Computed values

| formula | space group | system | functional | surface energy [J/m2] |
|---|---|---|---|---|
| orthorhombic CdBeS2 | Pna21 | (1 0 0) surface plane | r²SCAN+rVV10 | 0.62 |